DFT results

crystal  method  result
C2/m Ga2O3 (100) on a P4_2/mnm SnO2 (101) substrate  r2SCAN+rVV10 with HSE06 band edges  valence-band edge of Ga2O3 above that of SnO2 0.0917 eV; conduction-band edge of Ga2O3 above that of SnO2 1.41 eV
P4mm BaTiO3(100) on P4/nmm LaOF(001), fit 4  r2SCAN+rVV10 with HSE06 band edges  valence-band edge of BaTiO3 above that of LaOF 0.260 eV; conduction-band edge of BaTiO3 above that of LaOF -2.85 eV